Simulation summary

According to DFT-HSE06, a Ni interstitial (Ni_i) in α-CaF2 has a closest nickel–fluorine distance, charge state +3 of 2.05 angstrom, a closest nickel–fluorine distance, charge state +2 of 2.06 angstrom, a closest nickel–fluorine distance, charge state +1 of 2.12 angstrom, a closest nickel–fluorine distance, charge state 0 of 1.80 angstrom and a closest nickel–calcium distance, charge state -2 of 2.32 angstrom.

At the DFT-r2SCAN level, a Ni interstitial (Ni_i) in α-AlF3 shows a closest nickel–fluorine distance, charge state +2 of 2.01 angstrom, a closest nickel–fluorine distance, charge state 0 of 1.87 angstrom, a closest nickel–fluorine distance, charge state -1 of 1.81 angstrom and a closest nickel–fluorine distance, charge state -2 of 1.98 angstrom.